compound; space group; case; method; result
Pb₄S₂SeTe; No. 121; -; HSEsol; calculated band gap 0.60 eV
Sn₃Cu₂Ag₂Pd₅; No. 44; +2.4% axial strain in the [001] direction; SOGGA; mean density of states in a window of roughly ±0.4 eV centred on E_F 0.381 states/eV per atom
InPd₆Mn; No. 123; -; MS-B86bl; "mean density of states in a window of roughly ±0.2 eV centred on E_F 0.834 states/eV per atom; spin polarisation of the electronic states near the Fermi level -8.05 %; largest local magnetic moment (spin contribution) 4.028 Bohr magnetons"
C₆H₁₄N₂Te₁₀; No. 2; -; LDA; calculated minimum direct energy gap 0.882 eV